DFT results

Within r²SCAN+rVV10, the (1 0 0) face of PtBiSe in P2_13, cubic is found to have a work function φ of 4.54 eV.

Within r²SCAN, the (10-10) face of GaPt in P6_3/mmc, hexagonal is found to have a work function φ of 4.48 eV.

The (1 0 -2) face of SnPd3Mg6 in C2/c, monoclinic was studied in r²SCAN, where its work function φ equals 3.89 eV.

The (3 3 1) face of Os2ReZr6 in Cmcm, orthorhombic was studied in r²SCAN, where its work function φ equals 4.11 eV.

Within r²SCAN, the (1-22) surface of Ta6O in P-1 is found to have a work function φ of 4.38 eV.

The (1 0 0) face of PtNiLiSb in P4/nmm, tetragonal (no spin) was studied in PBEsol, where its work function φ equals 4.07 eV.

The (11-20) face of Mo2Ta in P-3m1, trigonal was studied in r²SCAN, where its work function φ equals 4.56 eV.

Within r²SCAN, the (1 1 6) face of FeMn2N3 in I4/mmm, tetragonal is found to have a work function φ of 4.05 eV.

Within PBEsol, the (2 1 1) face of ReHf2B2 in P4/mbm, tetragonal is found to have a work function φ of 4.10 eV.

The (0 0 1) face of Tc2MoSi in P4_2/mmc, tetragonal was studied in r²SCAN, where its work function φ equals 4.35 eV.

Within r²SCAN, the (1 1 -1) face of Pt3Si2 in P2_1/m, monoclinic is found to have a work function φ of 5.15 eV.

The (101) surface of CaIn4Pb4 in I4/mmm was studied in r²SCAN, where its work function φ equals 3.80 eV.

The (041) surface of RbAg2Au3 in Cmmm was studied in r²SCAN, where its work function φ equals 3.45 eV.

The (111) surface of L12 LaSn3 in Pm-3m was studied in r²SCAN, where its work function φ equals 3.61 eV.

Within r²SCAN, the (1 1 0) face of BiCuLi2 in F-43m, cubic is found to have a work function φ of 3.32 eV.

The (100) surface of IrBe2Al in Fm-3m was studied in PBEsol, where its work function φ equals 4.27 eV.